Calculated properties

DFT-PBEsol run on orthorhombic VW2 in Fmmm, no. 69, -0.8% biaxial strain in the (001) plane finished: density of states within about 0.2 eV of the Fermi level = 0.540 states/eV per atom, mean Fermi velocity = 6.500 10⁵ m/s, energy relative to the unstrained cell = 2.840 meV/atom, mean in-plane stress, positive in tension = -3.950 GPa
rSCAN run on trigonal Ga3Al3P5As in P3m1, no. 156, +1% biaxial strain in the (0001) plane, other dimensions held finished: calculated band gap = 1.62 eV
SevenNet-l3i5 (machine-learned potential) run on GaAl2B3N6 in P3m1 finished: bulk modulus = 223 GPa
WC run on TiW in Cmmm, +3% uniaxial strain along [010], other dimensions held finished: calculated band gap = 0.00 eV
DFT-PBE run on tetragonal KSbO2S in P4mm, no. 99, +4.5% shear strain between [001] and [110] finished: energy relative to the unstrained cell = 3.002 meV/atom, shear stress = 1.082 GPa
HSE06@PBE run on orthorhombic Ba2OI2 in Cmmm, no. 65, +2% uniaxial strain along [010], other dimensions held finished: calculated smallest direct gap = 3.555 eV
DFT-PBEsol run on monoclinic SnSi2O6 in C2, no. 5, -0.75% biaxial strain in the (001) plane finished: energy relative to the unstrained cell = 0.440 meV/atom, mean in-plane stress, positive in tension = -0.447 GPa
DFT-PBE run on Li4Cl3Br in C2/m, -1.2% biaxial strain in the (010) plane finished: volume = 17.7 Å³/atom
DFT-PBE run on tetragonal SmPd2Ga2 in I4/mmm, no. 139, -2.4% uniaxial strain along [100], other dimensions held finished: calculated band gap = 0.00 eV
DFT-PBEsol run on Y3Sc2N5 in R-3m finished: formation energy = -2.18 eV/atom
SCAN run on orthorhombic HfZrO4 (HZO) in Cmmm, no. 65, +3% biaxial strain in the (001) plane finished: calculated smallest direct gap = 3.983 eV
DFT-PBEsol run on rhombohedral K2Br3 in R-3c, no. 167, at 4 GPa finished: volume = 28.0 Å³/atom